Computed values

When an ordered monolayer of the phosphonic acid C10H6F17O3P (R-PO(OH)2 → RPO3* + H2, R = 1H,1H,2H,2H-perfluorodecyl) on (0001) face of bare cobalt (molecular coverage 2.72 nm⁻², 1 per periodic cell) is calculated with r2SCAN+rVV10 on rev-vdW-DF2 geometries (remark: not checked against measurements; uncertain by about 0.2 μB), the adsorbate-induced shift in the spin moment of the FM slab is 0.9 μB per molecule. When an ordered monolayer of the carboxylic acid C9H18O2 (R-COOH → RCOO* + ½ H2, R = octyl) on (111) face of bare nickel (molecular coverage 5.5 nm⁻², 2 per periodic cell) is calculated with optB88-vdW on rev-vdW-DF2 geometries (remark: not checked against measurements; uncertain by about 0.2 μB), the adsorbate-induced shift in the spin moment of the FM slab is 0.1 μB per molecule.